Formula & System & Theory & Remark & Quadrupole coupling C_Q of ¹¹⁵In [MHz] \\
\hline
amorphous InGaZnO4 of low density (4.75 g/cm³) & In atom (bonded to 5 O; 3.09 Å from the defect) at an O vacancy (charge 0; the missing O was bonded to 1 Ga and 2 Zn; nearest metals Ga at 1.5 Å, Zn at 1.7 Å, Zn at 2.8 Å, In at 3.1 Å and Ga at 3.6 Å) & HSE06 on r²SCAN geometries & such values missed their lab check, which had only other elements; a learned potential made the glass & -129 \\